Computed values

compound	space group	system	functional	WF [eV]
Sc2NbZn	P4/mmm	(110) surface, 8.7 Å film	HSE03	3.80
Hf4SbAsP2	P-6m2	(11-20) surface, 9.3 Å film	r2SCAN+SOC	4.02
CrP2	C2/m, monoclinic	(100) slab, 10.6 Å thick	DFT-LDA	4.87
PtIn5	P21/m, monoclinic	(100) slab, 12.5 Å thick	r2SCAN meta-GGA	4.20
V2Mo3Cr4	P-3m1	(10-10) surface, 7.3 Å film	DFT-LDA	4.38
Co3PtPd	R3m, rhombohedral	(11-20) slab, 6.6 Å thick	r2SCAN meta-GGA	4.59
WCoNi2Si5	P3m1, trigonal	(11-20) slab, 5.6 Å thick	r2SCAN meta-GGA	4.81
ScNiSn	F-43m, cubic	(110) slab, 4.3 Å thick	mBEEF	3.89
Pd4Cu5	I4/mmm, tetragonal	(110) slab, 11.3 Å thick	WC	4.76
ScTi3In3	P63/m, hexagonal	(0001) slab, 9.4 Å thick	r2SCAN+SOC	4.16
Be2Hf	P6/mmm	(11-20) surface, 5.7 Å film	r2SCAN+rVV10	4.44
Zr5Ru4Ni	P4/mmm, tetragonal	(110) slab, 9.1 Å thick	HISS	4.24